DFT results

## Ca$_{2}$H$_{2}$Se in I4/mmm, #139
HSE06 hybrid DFT results
Θ$_{D}$ (elastic): 388.8 K

## Co$_{4}$InMnTl$_{2}$ in Pmmm, #47
DFT (PBEsol) results
Θ$_{D}$ (elastic): 296.2 K

## AlIn5N6 in R3
DFT (PBEsol) results
Θ$_{D}$ (elastic): 420.0 K

## BaN$_{2}$Zr in I$\bar{4}$2d, #122
DFT (PBEsol) results
Θ$_{D}$ (elastic): 279.8 K